Crystal; Space group; Case; Functional; Remark; Result
hydroxylated α-Al2O3(0001) (15.3 bridging OH/nm²); -; band of the O-H stretch of weakly hydrogen-bonded OH bonded to two Al (3 modes per cell) at the reacting site after the step O-H* + HfBr4 → O-HfBr3* + HBr, lateral cell size 1.4 nm²; r2SCAN+rVV10; the product may have lower forms; "mean length of the stretching bonds 0.965 Å; Cartesian force constant between the bond's two atoms (along the bond) 46.8 eV/Å²; hydrogen-bond length from H to Br 2.39 Å"
the product complex of the gas-phase abstraction RuCl4 + CH3 → RuCl3 + CH3Cl; -; doublet; ωB97X-D3(BJ); a ground state's spin is unsure; entropy at 298 K and 1 bar relative to the separated reactants -120.9 J/(mol K)
monoclinic hafnium(IV) oxide; -; oxygen-site carbon paired with hafnium-site lanthanum, charge 0, spin 1/2, on the O site with 4 Hf at a mean 2.20 Å, about C1 symmetry, nucleus: C with 1 O at 1.40 Å, 3 Hf at 2.13 to 2.49 Å and 1 La at 2.56 Å, part of the defect and with the most spin; r2SCAN on HSE06 geometries; in a test radical the isotropic part was over 25% off the all-electron value; "isotropic ¹³C hyperfine coupling a 88.4 MHz; axial ¹³C hyperfine coupling b (A∥ = a + 2b) 57.6 MHz"
monoclinic gallium sesquioxide; -; gallium-site beryllium paired with gallium-site iron, ground-state configuration in each charge state; HSE06; not checked against measurements; relaxation volume (charge 0) -6.2 Å³
GaMe3 adsorbed on fluorinated MgO(111), with 13.1 bridging F per nm²; -; undissociated, 1.09 molecules/nm²; r2SCAN+rVV10; -; "net Bader charge on the adsorbate 0.02 e; vacuum level shift on adsorption 0.13 eV"
one Bi atom on free-standing monolayer 1H-MoSe2 with O in place of one Se of the upper face; -; where it lands from above, in a periodic sheet of 81 atoms; HSE06+rVV10 on r2SCAN+rVV10 geometries; -; "highest filled level relative to the vacuum (on the atom's side) -5.32 eV; lowest empty level relative to the vacuum (on the atom's side) -3.94 eV"
unsaturated Ga bond with As_2O back-bonds near the interface of Al2O3 on cation-terminated In0.5Ga0.5As(001); -; 0.5 Å into the In0.5Ga0.5As from interface 2, the lower cation-terminated (001) face of In0.5Ga0.5As against Al2O3, total charge 0, reaction: Ga-Cl + H2O → Ga-OH + HCl; r2SCAN+rVV10; "one path at one site in one model; not checked against measurements"; "energy of the initial state relative to the neutral passivated site alone and H2O in the gas 0.11 eV; energy of the transition state relative to the neutral passivated site alone and H2O in the gas 1.74 eV; energy of the final state relative to the neutral passivated site alone and H2O in the gas 1.70 eV"
a-Ta2O5 with OH coverage of 4.7 nm⁻²; -; "surface O atom (bonded to Ta; accepting an H bond from N; 0.4 Å below the adsorbate-free surface's top heavy atom) beside reacted SiMe3(NMe2) (turned into C5H16NSi (with H from the slab, with no bond to the surface)), adsorption density 0.79 nm⁻²"; HSE06 ΔSCF on r2SCAN+rVV10 geometries; "its lab check passed, but had no case like this; one small patch, and a learned potential made the glass; the surface is metastable, as it has a lower form; other products may be lower"; "core-level O 1s binding energy (from the vacuum level of the adsorbate-free surface, calibrated to one measured line) 534.87 eV; core-level O 1s binding-energy shift (relative to the substrate's own line) -0.45 eV"
rhombohedral lanthanum aluminium oxide; -; vacancy-assisted diffusion of substitutional sulfur on oxygen sites, path: the lowest for long-range travel, charge +2; r2SCAN; "rough, as the host's stress is far from linear; a rival form or path lies close; an unconfirmed saddle; not checked against measurements"; "migration barrier at a hydrostatic volume change of -1.5% 1.291 eV; migration barrier at a hydrostatic volume change of +1.5% 1.208 eV; migration barrier at +2% biaxial strain in the (001) plane 1.036 eV; migration barrier at -1% strain under uniaxial stress along [100] in the most favourable orientation 1.308 eV"
Cl occupying the oxygen site in amorphous 3:1:1 In-Ga-Zn oxide; -; 4-fold O site, pre-defect In–O distances 2.10/2.18/2.23/2.40 Å; DD-PBE0; "a learned potential made the glass; not checked against measurements; one site in one model; includes a lasting rearrangement of the glass"; Fermi level, counted upwards from the conduction band minimum, at which the ion takes two electrons and parts into a neutral O vacancy and a distant ion (charge +1) 1.09 eV
gaseous InF3(PMe3); -; name: trifluoro(trimethylphosphine)indium; binary-encounter-Bethe (BEB) theory on G0W0 levels//ωB97X-D3(BJ); not checked against measurements; electron energy at the peak of the ionization cross section 90 eV
TS for inward diffusion of C into FM Co(0001); -; θ_C = 2.1 atoms/nm², between the lowest surface minimum and the lowest subsurface minimum at depth ≤ 2.15 Å; rev-vdW-DF2; -; "vibrational frequency of C in the fixed host (lower of two modes across the path) 747 cm⁻¹; vibrational frequency of C in the fixed host (higher of two modes across the path) 750 cm⁻¹"
beta-Si3N4; P63/m; Ag on Si's site, charge +1, spin 2, about Cs symmetry, nucleus: Si with 4 N at 1.71 to 1.74 Å, 4.14 Å from the atom with the most spin, mean of 2 alike; PBEsol on HSE06 geometries; the ground state is unsure; net spin on the atom (in its Voronoi cell) 0.009 electrons
gaseous H2S; -; name: hydrogen sulfide; G0W0@ωB97X-D3(BJ)//ωB97X-D3(BJ); -; "binding energy of occupied level 1 (counted from the highest, with levels of like energy grouped) 10.4 eV; binding energy of occupied level 2 (counted from the highest, with levels of like energy grouped) 13.4 eV; binding energy of occupied level 3 (counted from the highest, with levels of like energy grouped) 15.7 eV"
amorphous InGaO_x (In/Ga = 3/1); -; "O atom (bonded to 4 In; 3.66 Å from the defect) at an O vacancy holding two H (charge +2; as one H on metal and a hydroxyl; the missing O was bonded to 4 In; nearest metals In at 2.2 Å, In at 2.2 Å, In at 2.2 Å, In at 2.7 Å and In at 3.8 Å)"; HSE06 on r2SCAN geometries; "such values missed their lab check; a learned potential made the glass; the sign means little, as η is near 1"; quadrupole coupling C_Q of ¹⁷O 1.72 MHz
the reaction Al(CH3CH(CH2)CH3)3I* → Al(CH3CH(CH2)CH3)2I* + CH3CH(CH2)CH3* on Al/Cu-terminated θ-CuAl2(101); -; -; optB88-vdW//rev-vdW-DF2; "the same calculation in rev-vdW-DF2 missed its lab check; an earlier saddle may be higher; only an estimate, as no saddle converged"; activation barrier from the adsorbed reactant 0.35 eV
Si(100)-(2×1), with one H on each dimer atom; -; Cl atom (bonded to Si of the surface) of adsorbed atomic Cl, coverage 0.85 per nm²; PBEsol ΔSCF on r2SCAN+rVV10 geometries; "not checked against measurements; a bond of the surface opens"; core-level Cl 2p3/2 binding-energy shift (relative to Cl bonded to H in gaseous HCl) -3.47 eV
aqueous cleavage of the Ge-O bond of Ge(GeH3)3-OGeH3 (a cluster model of germanium's native oxide) by acid hydrolysis with H3O⁺; -; 3 additional explicit water molecules, 1 M etchant, associative mechanism; PBE0-D3(BJ)/SMD//B3LYP-D4; this method missed its lab check; "Gibbs energy of the reactant complex relative to the separated reactants (25 °C) 10.9 kJ/mol; Gibbs energy of the intermediate relative to the separated reactants (adduct, 25 °C) 26.5 kJ/mol; Gibbs energy of the second transition state relative to the separated reactants (Ge-O breaks and H transfer, 25 °C) 23.4 kJ/mol; Gibbs energy of the product complex relative to the separated reactants (25 °C) 14.5 kJ/mol"
(0001)-oriented wurtzite Al0.67Sc0.33N between shorted (111)-oriented platinum electrodes; -; 8 cation planes, ordered alloy, rarer cation in zigzag chains, fcc Pt strained to fit, abrupt single-domain slab, top electrode terminated by an Nb plane in place of its first Pt plane, P pointing away from the top interface; PBEsol with a finer k-mesh on r2SCAN+rVV10 geometries; "the same calculation in HSE06 missed its lab check; an electrode reconstructed"; "electron barrier (interface that the polarization points away from) 0.62 eV; electron barrier (interface that the polarization points toward) 1.95 eV; hole barrier (interface that the polarization points away from) 2.30 eV; hole barrier (interface that the polarization points toward) 0.97 eV"
amorphous InZnO_x (In/Zn = 1/3); -; "O atom (bonded to 4 Zn; 2.90 Å from the defect) at an O vacancy holding one H (charge +1; as H on metal; the missing O was bonded to 1 In and 3 Zn; nearest metals Zn at 1.7 Å, Zn at 2.2 Å, In at 2.2 Å, Zn at 2.5 Å and Zn at 3.2 Å)"; r2SCAN; "not checked against measurements; a learned potential made the glass; without the cell's charged background, about 0.2 eV higher per unit of positive charge; with the core hole its sign may differ"; "initial-state O 1s binding-energy shift (relative to its element's mean in the defect-free film) 0.04 eV; initial-state O 1s binding-energy shift (relative to the same atom without the defect) 0.29 eV"
the aqueous cleavage of the Sc-O bond of Sc(OH)2(H2O)-OSi(OH)3 (a cluster model of a silicate of Sc) by HF with H3O⁺; -; 3 further explicit waters, etchant at 1 mol/L, its parts already together, a path on which the metal first binds the new group; ωB97M-V/C-PCM//B3LYP-D4; "this method missed its lab check; includes the metal's uptake of water; the metal may hold too few waters; forms with a further bridge, which can be much lower, were left out"; Gibbs energy of the product complex relative to the separated reactants (25 °C) -145.8 kJ/mol
N_O defect in a-Ga-Zn-O (Ga/Zn = 1/2); -; mean across 5 sites, local environment of the replaced O: 1 × Ga + 3 × Zn; HSE06; "a learned potential made the glass; not checked against measurements, and a related check on crystals missed; a single hole may be bound too weakly"; "transition level below conduction band (+1/0) 1.35 eV; transition level below conduction band (0/-1) 1.23 eV; transition level above valence band (+1/0) 1.34 eV; transition level above valence band (0/-1) 1.46 eV"
(2×2) phase of fcc-site O on Pt(111) at 1/4 ML coverage; -; "C atom (in C5H4N; bonded to H and 2 C; 3.1 Å above the adsorbate-free surface's top heavy atom; one of 2 alike) of reacted pyridine (split into C5H4N (on O and Pt) and H (on Pt)), adsorption density 0.94 nm⁻²"; PBEsol ΔSCF on r2SCAN+rVV10 geometries; "not checked against measurements; other products may be lower"; core-level C 1s binding-energy shift (relative to C bonded to H and 2 C in gaseous pyridine, the lower in binding energy of 2 such, after adding the adsorbate-free surface's work function) -1.06 eV
GaN(10-10), with one F on each top Ga and one H on each top N; -; recoil ejection of H from the surface, kick along the outward normal to the H atom, which has 1 H-N bond to the surface and lies 0.65 Å below the highest atom, 0.99 nm² cell at 0 K; r2SCAN+rVV10 on r2SCAN geometries; not checked against measurements; frozen-atom removal energy (to take neutral H far away with every atom frozen) 5.18 eV
O vacancy holding one H in amorphous Sn-Zn oxide (Sn:Zn = 1:1); -; per-site values, averaged; r2SCAN; "a learned potential made the glass; not checked against measurements; only 4 of 12 sites gave a value"; lowest single-hop barrier (charge +1, H moves among the metals) 1.08 eV
Cl on the N sublattice at the Σ5 symmetric tilt grain boundary with (210) boundary plane and [001] tilt axis in rock-salt TiN; -; energetically preferred site, 0.80 nm² of boundary area per solute atom; r2SCAN; may not be fully relaxed; "shortest Cl-Ti distance from the solute 2.43 Å; shortest Cl-N distance from the solute 2.65 Å; Bader charge of the Cl solute -0.86 e; Voronoi volume of the Cl solute 17.2 Å³"
Cu(100) (clean surface); -; ordered monolayer of the carboxylic acid C13H23F3O2 (R-COOH → RCOO* + ½ H2, R = 12,12,12-trifluorododecyl), Γ = 3.94 molecules nm⁻², 1/cell; rev-vdW-DF2; -; "number of gauche bonds in the tails 0 per cell; mean number of bonds to the surface 3 per molecule; mean bond length from the molecule's O to the surface's Cu 2.07 Å"
a 2-atom Zn cluster on Mo(110); -; lowest flat-lying form; r2SCAN+rVV10; -; "shortest Zn-Zn distance within the cluster 2.64 Å; shortest distance to a surface Mo atom 2.58 Å; net Bader charge on the cluster -0.25 e; net Hirshfeld spin moment on the cluster 0.0 μB; adhesion energy against the free cluster frozen in this shape (positive if bound) 4.00 eV"
Sn_W in a-W50Si20N30; -; mean across local environments, one per site; r2SCAN; a learned potential made the glass; "Bader charge of Sn 0.74 e; Bader volume of Sn 16.5 Å³; magnetic moment of Sn 0 μB; distance from Sn to its nearest atom 2.20 Å"
O interstitial in an amorphous In-Zn mixed oxide (In:Zn = 5:1 by moles of metal); -; site hosting a peroxo group at defect charge 0, one O bound to two In (2.13, 2.21 Å) and the other to three In (2.14, 2.33, 2.63 Å); DD-PBE0; "a learned potential made the glass; not checked against measurements, and a related check on crystals missed; a single hole may be bound too weakly; one site in one model; includes a lasting rearrangement of the glass"; transition level below conduction band (0/-1) 0.18 eV
wurtzite beryllium monoxide; P6_3mc; beryllium-site lithium paired with the oxygen vacancy, charge +1, atom: Li with 3 O at 1.77 to 1.80 Å, part of the defect; r2SCAN; -; Bader charge of Li (ground state) 0.83 e
B3 aluminum monophosphide; -; aluminum-site cadmium; DD-RSH-CAM; this charge state isn't settled; "distance from the Cd atom to its nearest neighbour, P (charge 0) 2.49 Å; displacement of the Cd atom from the lattice site (charge 0) 0.07 Å"